r2SCAN+rVV10 run on six-coordinated surface site of GaF3(01-12), reaction Ga(OCH3)3* → Ga vacancy + Ga(OCH3)3(g) at a top Ga atom (originally bonded to 6 F), 2.01 nm² cell (remark: not checked against measurements; a state may be metastable) finished: energy to desorb the etch product = 5.37 eV
DFT-r2SCAN run on wurtzite GaN, pair made of Cd substituting for Ga and a H interstitial, in its lowest form at each charge (remark: not checked against measurements) finished: relaxation volume of the defect with charge 0 = 11.2 Å^3, strain derivative of the formation energy in charge state 0 under tensile biaxial strain in the (001) plane = -197 meV/%, strain sensitivity of the defect formation energy under [100] uniaxial tensile stress, signed minimum over orientations (q = 0) = -92 meV/%, strain derivative of the defect formation energy for uniaxial stress along [100] (tensile strain positive), charge state 0, maximum over defect orientations = -54 meV/%